GGA-PBEsol gives an indium dopant on a cadmium site (next to 6 Cd, 1 Ge and 1 Si) in Ca2Cd6SiGe (P4mm, tetragonal) (8.33% In) a DOS within ~0.4 eV of E_F of 0.395 states/eV per atom.
Experiment gives bulk Sb2Se3 (Pnma) a band gap of 1.2 eV (300 K). HSE06@PBE predicts that a 2D sheet of Sb2Se3 (Pnma, orthorhombic) (2 layers) has a computed bandgap of 1.21 eV.
GGA-PBE predicts that a sheet of Pt4Se3S3Te2 (remark: doubtful) has an E_vac − E_VBM of 4.71 eV.
GGA-PBEsol predicts that a neutral germanium vacancy defect (next to 2 Se and 1 Te) in SnGe3TeSe3 (Pm, monoclinic) (32-atom cell) has a computed largest eigenvalue gap in the neighborhood of the Fermi level of 0.394 eV and a computed energy separation between the highest filled and lowest empty states of 0.000 eV.
GGA-PBEsol gives a Hf2ZrC3(001) slab (Immm, orthorhombic) (4.9 Å film) a DOS within ~0.2 eV of E_F of 0.526 states/eV per atom.
GGA-PBE predicts that a 2D sheet of C has an E_vac − E_F of 4.24 eV.
GGA-PBEsol predicts that RuCoNi (P3m1, trigonal) (remark: doubtful: it includes the strain energy of another functional's geometry) has a ΔE_f of 0.18 eV per atom.
When BaF2 (Fm-3m) is measured, the surface energy is 0.28 J/m² (single crystal, solid-vapour). GGA-PBE gives an orthorhombic BaF2(001) slab (Pnma, orthorhombic) (12.0 Å film) a surface energy γ of 0.36 J m⁻².